DFT results

At the r²SCAN level, B4 Dy1 Os1 (Pbam) shows a states at the Fermi level per eV per atom of its element (Dy 5d) of 0.14, a states at the Fermi level per eV per atom of its element (Os 5d) of 0.35 and a states at the Fermi level per eV per atom of its element (B 2p) of 0.071.
At the r²SCAN level, Ce3Tl5 (Cmcm) shows a net magnetic moment of 0.00 μB per atom.
At the r²SCAN level, C1 La2 Ni1 Zn1 (P4/mmm) shows a permittivity at 633 nm (ε1) of -3.5 and a permittivity at 633 nm (ε2) of 15.
At the r²SCAN level, BaAu4Si2 (Cmmm) shows an absorption of a small sphere in water (400 to 700 nm) of 17 μm²/μm³ and an absorption of a small sphere in water (700 to 1350 nm) of 7.9 μm²/μm³.
According to r2SCAN+rVV10 shifted to the HSE06 gap, As1 K2 Mg2 Sb1 (P4mm) has a refractive index at 589 nm (across c) of 3.03 and a refractive index at 589 nm (along c) of 2.98.
At the r²SCAN level, Al1 Ba1 Pd2 (P6₃/mmc) shows a states at the Fermi level per eV per atom of its element (Ba 5d) of 0.50, a states at the Fermi level per eV per atom of its element (Pd 4d) of 0.17 and a states at the Fermi level per eV per atom of its element (Al 3p) of 0.52.
According to r2SCAN shifted to the HSE06 gap, BaSr4U3O14 (Cmce) has an onset of direct absorption at 1 per μm of 4.40 eV, a calculated onset above band gap of 0.42 eV, an onset of direct absorption at 10 per μm of 4.90 eV, a direct absorption at 589 nm of 0.00 per μm and an efficiency of an ideal solar cell 0.5 μm thick by direct absorption of 0.0 %.
According to r2SCAN+U, B4 Ce1 O12 Y3 (R32) has a formation energy of -3.40 eV per atom.
At the r2SCAN+rVV10 level, Ag1 As1 Ba1 (P6̄m2) shows an absorption of a small sphere in water (400 to 700 nm) of 12 μm²/μm³ and an absorption of a small sphere in water (700 to 1350 nm) of 1.2 μm²/μm³.
According to r2SCAN+rVV10, Bi1 Ga1 Te1 (Pm) has an electron mass (along b) of 0.16 m_e, an electron mass (at 2° from the normal to the bc plane) of 0.31 m_e and an electron mass (at 2° from c) of 0.40 m_e.
At the r²SCAN level, iridium-193 Mössbauer spectra of Ag2 In3 Ir1 Mg3 (P6̄2m) shows an isomer shift against Ir metal (Ir) of -0.30 mm/s.
At the r²SCAN level, In4 Rh3 Ru1 (P4/mmm) shows a plasma frequency of 4.09 eV, a rms Fermi velocity of 6.59 ×10⁵ m/s, a resistivity times mean free path of 21.6 ×10⁻¹⁶ Ω m², a lowest plasma frequency of 3.99 eV, a highest plasma frequency of 4.14 eV and a resistivity times mean free path along best axis of 20.8 ×10⁻¹⁶ Ω m².
At the r2SCAN+rVV10 level, C8H28Cu2N12O6S6 (P-1) shows an electron mass (at 3° from a) of 49 m_e.
At the r²SCAN level, Ag1 La4 Pt3 (Pmm2) shows a nearest neighbours (La–Pt) of 2.93 Å and a nearest neighbours (Pt–Ag) of 2.98 Å.
According to r2SCAN+rVV10, KBe2PuCl8 (R-3) has a formation energy of -2.04 eV per atom.
At the r²SCAN level, Pt12 Y3 Zn1 (P4/mmm) shows a states at the Fermi level per eV per atom of its element (Y 4d) of 0.26, a states at the Fermi level per eV per atom of its element (Pt 5d) of 0.81 and a states at the Fermi level per eV per atom of its element (Zn 3d) of 0.010.
At the r²SCAN level, Ac1 Os1 Ru1 Si2 (I4̄m2) shows a mean Bader charge (Ac) of 1.75 e, a mean Bader charge (Ru) of -0.94 e, a mean Bader charge (Os) of -1.60 e and a mean Bader charge (Si) of 0.39 e.
At the r2SCAN+rVV10 level, La6 N1 S2 Se3 (C2/m) shows a quadrupole coupling size (S) of 0.432 MHz and a highest NQR line (S) of 0.216 MHz.
According to r²SCAN, Mg2Au6Sn (C2/m) has a reflectance (450 nm) of 65 %, a reflectance (550 nm) of 69 %, a reflectance (633 nm) of 72 % and a reflectance (650 nm) of 72 %.
At the r²SCAN level, Ba1 Fe4 P12 (Im3̄) shows a field gradient Vzz (Ba) of -1.68 ×10²¹ V/m², a field gradient's asymmetry (Ba) of 0.67, a quadrupole coupling size (Ba) of 9.56 MHz, a highest NQR line (Ba) of 5.13 MHz, a field gradient Vzz (Fe) of 5.49 ×10²¹ V/m² and a field gradient's asymmetry (Fe) of 0.65.
At the HSE level, Li4ThSe4 (C2/m) shows a calculated band gap of 2.81 eV.
At the r2SCAN+rVV10 level, Pt1 S4 Se2 Ta2 (C2/m) shows a shear modulus of 25.2 GPa, a Young's modulus of 64.3 GPa, a Poisson ratio of 0.28, a density of 7.64 g/cm³, a hydrostatic bulk modulus of 35.0 GPa and a universal anisotropy index of 5.3.
According to HSE, Rb2NiMnCl6 (R-3m) has a sizes of the largest moments within atomic spheres (Mn) of 4.43 μB and a sizes of the largest moments within atomic spheres (Ni) of 1.68 μB.
According to r²SCAN, Cu1 Sc1 Zr2 (I4/mmm) has a permittivity at 633 nm (ε1) of -6.0 and a permittivity at 633 nm (ε2) of 17.